{"compound": "ordered Sn0.5Ge0.25Si0.25", "space_group": "I212121", "method": "HISS", "hole mass (harmonic mean over directions) [m_e]": 0.085}
{"compound": "ZrAuGa", "space_group": "F-43m", "method": "PBEsol on HSE06 bands+SOC", "remark": "doubtful", "hole mobility at 300 K (mean over directions) [cm²/(V s)]": 68.96}